Computed values

compound  symmetry  system  method  remark  result
elementary step CF<sub>2</sub>C(O)CHC(CF<sub>3</sub>)O* → CF<sub>3</sub>C(O)CHC(CF)O* + F* on the Al/Cu-terminated θ-CuAl<sub>2</sub>(101) surface  -  -  optB88-vdW//rev-vdW-DF2  not checked against measurements  reaction energy for separately adsorbed reactants and products -2.30 eV
cleavage reaction N<sub>2</sub>H<sub>4</sub>(a) → 2 NH<sub>2</sub>(a) on the CO-covered Mo(110) facet (12.5 CO per square nanometre)  -  surface cell area 1.12 nm²  optB88-vdW//rev-vdW-DF2  the same calculation in rev-vdW-DF2 missed its lab check on clean surfaces' barriers  energy barrier for the surface reaction from the adsorbed initial state 1.17 eV; E<sub>a</sub>,rev (from separately adsorbed products) 2.45 eV; ΔΔE_TS (covered − clean, each vs. gas phase) 1.19 eV
aqueous cleavage of the Si-H bond of Si(OH)3-H by F⁻ with NH4⁺  -  3 extra explicit H2O, [preassociated etchant] = 1 M, associative mechanism  PBE0-D3(BJ)/SMD//B3LYP-D4  this method missed its lab check  ΔG(separated reactants → reactant complex) at 25 °C 7.2 kJ/mol; ΔG<sub>TS1</sub> relative to the sum of the isolated reactants (Si–F bond making, T = 25 °C) 36.6 kJ/mol; free energy of the adduct intermediate relative to the isolated reactants at 25 °C 28.2 kJ/mol; ΔG‡ of TS2 (Si–H scission with H transfer, 25 °C) measured from the separated reactants 69.8 kJ/mol; relative Gibbs energy of the post-reaction complex (25 °C, separated reactants as zero) -63.3 kJ/mol
amorphous HfO2 on amorphous InGaZn4O7  -  O atom (bonded to 2 Zn at 1.92 to 1.97 Å and 2 In at 2.13 to 2.35 Å; 5.0 Å from the defect's centre; 2.9 Å into the amorphous InGaZn4O7 from the interface) at an O vacancy (charge 0; 0.6 Å into the amorphous InGaZn4O7 from the interface) in a stack  r²SCAN ΔSCF on HSE06 geometries  atoms' shifts narrowly missed their lab check; one small model of the interface  change in the same atom's O 1s binding energy on introducing the defect 0.02 eV
thermal ALD of W on W(110) from WH2Cp2, then NH3, then H2  -  doses: 10 Pa for 2 s then 100 Pa for 10 s then 100 Pa for 10 s, with 5 s purges  a mean-field microkinetic model on optB88-vdW//rev-vdW-DF2 (worse than guessing on published processes)  this model missed its lab check; the precursor already loosens a ligand as it lands; the model has no sink for the precursor's carbon, so any that stays limits growth; saturation is unsure, as dense layers rebuild the surface; no growth of W, with solid WC favoured; that may be false, as this functional puts deposition too far uphill  net per-cycle W growth at 300 °C 0.00 atoms/nm²; net per-cycle W growth at 400 °C 0.00 atoms/nm²
Ti5Si3  P63/mcm  Be migration by the interstitial mechanism  RPBE on r²SCAN geometries  not checked against measurements  energy barrier for migration parallel to [001] 1.39 eV; barrier to long-range 3D migration 2.43 eV; dissolution energy of Be at the rate-limiting saddle point (reference: bulk beryllium) 2.14 eV
short-circuited TiN(111)/Hf<sub>0.5</sub>Zr<sub>0.5</sub>O<sub>2</sub>(001)/TiN(111) capacitor with a polar Pca2_1 film and Ti-terminated electrodes  -  8 cation planes thick, ordered alloy, rock-salt TiN strained to fit the film, abrupt single-domain model, polarization counted from cubic fluorite, with 1 O removed for each outermost cation at its top interface, at the bottom electrode  r²SCAN+rVV10  this method missed its lab check; a band edge is near the Fermi level in r2SCAN+rVV10, so carriers may spill into the film; includes any change in the interface's bonding  effective interfacial screening length 0.041 angstrom
OH/H-terminated Si(100)-(2×1) (one of each per dimer, all OH on the same side of the dimer row)  -  C atom (in C4H12NSi; bonded to 2 H, N and C; one of 2 alike) of the adsorbed product of the step O-H* + SiH2(NEt2)2 → O-SiH2(NEt2)* + HNEt2, adsorbate coverage of 0.85 per nm²  PBEsol ΔSCF on r²SCAN+rVV10 geometries  not checked against measurements; the surface is metastable, as it has a lower form; the product may have lower forms  C 1s core-level shift (CLS) vs. gas-phase BDEAS C bonded to 2 H, N and C -0.61 eV
diffusion of In along the coincidence interface between Rh(111) and Ti-terminated TiN(111)  -  16:13 coincidence cell, rotation angle 13.9°, TiN strained by -0.4% and -0.4%  PBEsol  the same calculation in r2SCAN missed its lab check; an idealized interface; metastable, as the host can rebuild around the defect  E<sub>m</sub> of the In–vacancy complex on Rh sites, ∥ [-101] 2.09 eV; E<sub>m</sub> of the In–vacancy complex on Rh sites, ∥ [1-21] 2.09 eV
gaseous TeMe(NHtBu)  -  name: (tert-butylamido)(methyl)tellurium  binary-encounter-Bethe (BEB) theory on G0W0 levels//ωB97X-D3(BJ)  not checked against measurements  total ionization cross section at an incident electron energy of 50 eV 22.8 Å²; total ionization cross section at an incident electron energy of 70 eV 23.5 Å²; total ionization cross section at an incident electron energy of 100 eV 22.4 Å²; total ionization cross section at an incident electron energy of 200 eV 17.2 Å²; total ionization cross section at an incident electron energy of 500 eV 9.84 Å²; total ionization cross section at an incident electron energy of 1000 eV 5.90 Å²
the reaction CH3CH2I* → CH2CH2I* + H* on Rh(111) precovered with 1.9 acac per nm²  -  1.57 nm² cell, acac: acetylacetonate  r²SCAN+rVV10//rev-vdW-DF2  not checked against measurements; an adsorbed state may be short-lived; the slab's lower magnetic state isn't used  reaction energy for separately adsorbed reactants and products 0.15 eV
Si<sub>0.5</sub>Ge<sub>0.5</sub> (001) 2x1, clean, fully strained to Si, in-plane strain −2.0%  -  reaction PH3(g) → PH2* + H* (dissociative adsorption; PH2 goes to the Si atom and H to the Ge atom) at the two atoms of one dimer (bare Si and bare Ge), 2.36 nm² surface cell  transition-state theory on r²SCAN+rVV10  this method missed its lab check on barriers; one random arrangement of the alloy  log10 of the reaction rate per free site in s⁻¹ from the gas at 1 Torr and 600 °C 4.4; log10 of the reaction rate per free site in s⁻¹ from the gas at 1 Torr and 800 °C 4.0; log10 of the reaction rate per free site in s⁻¹ from the gas at 1 Torr and 1000 °C 3.8; log10 of the rate coefficient in s⁻¹ for crossing the barrier out of the adsorbed state at 400 °C 6.5; log10 of the rate coefficient in s⁻¹ for crossing the barrier out of the adsorbed state at 600 °C 7.9; log10 of the rate coefficient in s⁻¹ for crossing the barrier out of the adsorbed state at 800 °C 8.7
product-side complex on the gas-phase ligand-exchange pathway from IrCl(CO)3 + AlI3 to IrI(CO)3 + AlClI2  -  spin multiplicity 1  ωB97X-D3(BJ)  -  iridium–chlorine distance for the bond that the reaction cleaves 4.49 angstrom; Ir–Cl Mayer BO (bond cleaved in the reaction) 0.00; aluminum–iodine distance for the bond that the reaction cleaves 2.57 angstrom; Al–I Mayer BO (bond cleaved in the reaction) 0.78; Ir-I internuclear distance for the bond formed in going from reactants to products 2.76 angstrom; Mayer bond order for the iridium–iodine bond established in the course of the reaction 0.41
beta-Si3N4  P63/m  Hf on Si's site next to O on N's site, charge 0, spin 1/2, on the N site with 3 Si at a mean 1.73 Å, about Cs symmetry  r²SCAN on HSE06 geometries  this charge is never the stable one  total hafnium spin population 0.45 electrons; total nitrogen spin population 0.27 electrons; total oxygen spin population 0.03 electrons; total silicon spin population 0.25 electrons
m-Hf<sub>0.5</sub>Zr<sub>0.5</sub>O<sub>2</sub> (001) slab in vacuum (P21/c, 6 cation layers)  -  Hf and Zr planes in alternation, 2×1 cell, bare slab, 1 Ca substituted for Hf and 1 O vacancy per 53 Å² cell, dopants in the surface cation layer of the pre-doping lower-vacuum-level face  r²SCAN+rVV10  not checked against measurements  E<sub>sol</sub> per Ca (rocksalt CaO → monoclinic HfO<sub>2</sub>) -0.921 eV per Ca; vacuum-level step of the doped film minus that of the undoped film (each as the originally higher-level face minus the other) 0.95 eV
corundum (aluminum oxide)  -  C–Zn complex (CAl–ZnAl), charge +1, C1 symmetry, local vibrational mode: the highest of 3, mainly a stretch of O-C  HSE06 at r²SCAN's lattice  its lab check passed, but had no case like this  harmonic wavenumber 1487 cm⁻¹
gaseous Ta(OEt)5  -  name: pentaethoxotantalum  G0W0@ωB97X-D3(BJ)//ωB97X-D3(BJ)  not checked against measurements  E<sub>B</sub> of occupied level 7 (numbered from the HOMO, degenerate levels grouped) 13.3 eV; E<sub>B</sub> of occupied level 8 (numbered from the HOMO, degenerate levels grouped) 13.6 eV; E<sub>B</sub> of occupied level 9 (numbered from the HOMO, degenerate levels grouped) 13.6 eV; E<sub>B</sub> of occupied level 10 (numbered from the HOMO, degenerate levels grouped) 14.0 eV; E<sub>B</sub> of occupied level 11 (numbered from the HOMO, degenerate levels grouped) 14.3 eV; E<sub>B</sub> of occupied level 12 (numbered from the HOMO, degenerate levels grouped) 15.1 eV
reactant complex of the gas-phase ligand exchange NiH(tmeda)Cl + BH3 → NiH2(tmeda) + BH2Cl  -  triplet; tmeda: tetramethylethylenediamine  r²SCAN-D4//ωB97X-D3(BJ) (ωB97X-V for some structures)  not checked against measurements; a ground state's spin is unsure  298 K enthalpy referenced to the isolated reactants -200.5 kJ/mol
H<sub>2</sub>O* dissociation to OH* and H* on the Ru(10-15) surface at a Cp precoverage of 1.8 nm⁻²  -  surface cell area 1.69 nm²  RPBE//rev-vdW-DF2  -  energy barrier for the surface reaction from the adsorbed initial state 0.73 eV; E<sub>a</sub>,rev (from separately adsorbed products) 1.56 eV
Li_W substitutional defect in amorphous Ta<sub>40</sub>W<sub>35</sub>Si<sub>25</sub>  -  site average  RPBE on r²SCAN geometries  not checked against measurements; a learned potential made the glass; only 2 sites gave a value  substitutional formation energy referenced to bulk Li and bulk W 0.45 eV
low quartz (silicon dioxide)  -  Hf–Zr complex (HfSi–ZrSi), charge +1, spin 1/2, about C1 symmetry, nucleus: Si with 4 O at 1.59 to 1.63 Å, 3.53 Å from the atom with the most spin  HSE06  -  Voronoi atomic spin population ρ 0.000 electrons; d-orbital spin population in the atom's PAW sphere 0.001 electrons
In-Y co-doped wurtzite AlN with 16.7% In and 16.7% Y on the cation sites  -  no applied stress, one quasirandom Al<sub>32</sub>In<sub>8</sub>Y<sub>8</sub>N<sub>48</sub> supercell, single-domain homogeneous reversal by way of the h-BN-type structure  PBEsol  not checked against measurements  ΔE<sub>sw</sub> (switching barrier) 221.0 meV per formula unit; total energy change on polarization reversal with the dopant configuration frozen -0.2 meV per formula unit; switched charge density along c divided by two (P<sub>s</sub>) 116.5 μC cm⁻²
bare cubic TaN(100), distorted  -  F atom (in C4F2; bonded to C; one of 2 alike) of reacted hexafluorobutadiene (split into C4F2 (on N and Ta) and 4 × F (on Ta)), coverage 0.65 per nm²  PBEsol ΔSCF on r²SCAN+rVV10 geometries  not checked against measurements; the thin slab distorts; the surface is metastable, as it has a lower form; the slab is probably too thin, so it may be 0.4 eV off; other products may be lower  core-level F 1s binding-energy shift (relative to F bonded to C in gaseous C4F6, a weighted mean over 6 such atoms, after adding the adsorbate-free surface's work function) -4.28 eV
N at the Σ19 (331)[1-10] symmetric tilt grain boundary in fcc Cu  -  one solute atom per 1.11 nm²  r2SCAN  only its sign was checked against measurements  change in ideal work of separation per segregant atom, Rice-Wang thermodynamic model, segregant at its most favourable site on either fracture surface (negative if embrittling) -0.39 eV; ΔW<sub>sep</sub> per unit area with the solute on its preferred fracture surface, at the most stable site -0.06 J m-2